Computed values

| compound | symmetry | case | observed | method | result |
|---|---|---|---|---|---|
| K2NiF4-type Ca2SiO4 | I4/mmm, #139 | - | Ca2SiO4 (monoclinic (belite), P21/c): density = 3.28 g/cm³ | r²SCAN | density 3.86 g/cm³; energy above competing phases 153 meV/atom; cohesive energy 6.06 eV/atom |
| orthorhombic Hf2NbFe | Amm2, #38 | - | - | r²SCAN | density 11.36 g/cm³; energy above competing phases 71 meV/atom; cohesive energy 5.98 eV/atom; states at Fermi level 0.82 per eV per atom |
| CoMn2O5 | Cmcm | - | - | r2SCAN+U | density 4.87 g/cm³; energy above competing phases 235 meV/atom; states at Fermi level 0.35 per eV per atom |
| monoclinic CaMn3V4O12 | C2/m, #12 | - | - | r2SCAN+U | density 4.91 g/cm³; energy above competing phases 25 meV/atom; states at Fermi level 0.05 per eV per atom |
| hexagonal LaCo2Cu3 | P6/mmm, #191 | - | - | r²SCAN | density 8.32 g/cm³ |
| tetragonal ThOsSiO | P4/nmm, #129 | - | - | r²SCAN | density 11.50 g/cm³; energy above competing phases 156 meV/atom; cohesive energy 7.33 eV/atom; states at Fermi level 0.36 per eV per atom |
| trigonal AlAsO4 | P3121, #152 | - | density = 3.25 g/cm³ | r2SCAN+rVV10 | density 3.45 g/cm³; energy above competing phases 35 meV/atom; cohesive energy 5.24 eV/atom |
| tetragonal Cr7N | I4/mmm, #139 | - | - | r²SCAN | density 6.50 g/cm³; energy above competing phases 31 meV/atom; cohesive energy 3.83 eV/atom; states at Fermi level 0.16 per eV per atom |
| monoclinic Au2SeS4 | P21/m, #11 | - | - | r²SCAN | density 5.64 g/cm³; energy above competing phases 77 meV/atom; cohesive energy 3.00 eV/atom |
| orthorhombic Ba2AgO3 | Immm, #71 | no spin | - | r²SCAN | density 6.55 g/cm³; cohesive energy 4.62 eV/atom; states at Fermi level 0.10 per eV per atom |
| trigonal HgIn2Te2 | P-3m1, #164 | - | - | r2SCAN+rVV10 | density 6.19 g/cm³; energy above competing phases 103 meV/atom; cohesive energy 2.46 eV/atom |
| rhombohedral WB6 | R-3c, #167 | - | - | r²SCAN | density 7.44 g/cm³; energy above competing phases 80 meV/atom; cohesive energy 6.54 eV/atom; states at Fermi level 0.17 per eV per atom |
| monoclinic Mg3CrTi2N6 | P2/c, #13 | - | - | GGA-PBEsol | density 4.47 g/cm³; energy above competing phases 52 meV/atom; states at Fermi level 0.23 per eV per atom |
| orthorhombic ordered NiSb0.5P0.5 | Pmmn, #59 | - | - | r2SCAN+rVV10 | density 7.71 g/cm³; energy above competing phases 61 meV/atom; cohesive energy 4.38 eV/atom; states at Fermi level 0.44 per eV per atom |
| monoclinic In9B | P21/m, #11 | - | - | r²SCAN | density 7.05 g/cm³; cohesive energy 2.74 eV/atom; states at Fermi level 0.37 per eV per atom |
| hexagonal BaNi | P63/mmc, #194 | - | - | r²SCAN | density 4.96 g/cm³; cohesive energy 3.33 eV/atom; states at Fermi level 0.691 per eV per atom |